{"compound": "Nb7Rh6", "space_group": "R-3m", "system": "(01-18) face", "method": "r2SCAN", "work function [eV]": 4.14}
{"compound": "Ni7Si3", "space_group": "C2/m", "system": "(11-2) face, no spin", "method": "r2SCAN", "work function [eV]": 4.98}
{"compound": "PaMnSi2", "space_group": "Cmcm", "system": "(170) face", "method": "r2SCAN+rVV10", "work function [eV]": 4.02}
{"compound": "Fe7Ni2", "space_group": "P-3m1", "system": "(01-12) face", "method": "r2SCAN", "work function [eV]": 4.40}
{"compound": "ThNi2Sn2", "space_group": "P4/nmm", "system": "(103) face, no spin", "method": "r2SCAN", "work function [eV]": 4.17}
{"compound": "ThAl2", "space_group": "P63/mmc", "system": "(10-10) face", "method": "r2SCAN+rVV10", "work function [eV]": 3.33}
{"compound": "beta-Mn-type Pd3Ag2S", "system": "(100) face", "method": "r2SCAN", "work function [eV]": 4.83}
{"compound": "Ta2NiGe", "space_group": "P21/m", "system": "(100) face, no spin", "method": "r2SCAN", "work function [eV]": 4.61}
{"compound": "SmCo2Si2", "space_group": "I4/mmm", "system": "(116) surface, no spin", "method": "r2SCAN", "work function [eV]": 3.88}
{"compound": "Sc3MgAg4", "space_group": "P4/mmm", "system": "(111) face", "method": "r2SCAN", "work function [eV]": 3.61}
{"compound": "cubic BaVO3", "system": "(211) face", "method": "r2SCAN", "work function [eV]": 3.38}
{"compound": "BaMg6Si2", "space_group": "P4/mmm", "system": "(001) surface", "method": "r2SCAN", "work function [eV]": 1.98}